Calculated properties

When zinc blende cadmium(II) selenide (biaxial ε∥ = -1%, (110) plane) is calculated with r2SCAN-L, the E_strained − E_unstrained is 1.575 meV atom⁻¹ and the average in-plane stress (σxx + σyy)/2 (tensile > 0) is -0.672 GPa.

When weberite-type La3TaO7 (space group Cmcm) (+1% uniaxial strain along [100]) is calculated with N12, the E_strained − E_unstrained is 0.753 meV atom⁻¹ and the σ (uniaxial, tension positive) is 1.786 GPa.